Calculated properties

crystal; space group; method; arithmetic mean of the Voigt and Reuss shear moduli [GPa]; E_Hill [GPa]; C11 [GPa]; C12 [GPa]; C13 [GPa]; C33 [GPa]
CuIn3As2S2; P-4m2; DFT-HSE06; 27.78; 72.48; 111.4; 29.46; 49.19; 78.91
FrLuS₂; P6₃/mmc; PET-MAD-S 1.6 (machine-learned potential); 25.12; 63.42; 84.16; 26.24; 20.22; 98.73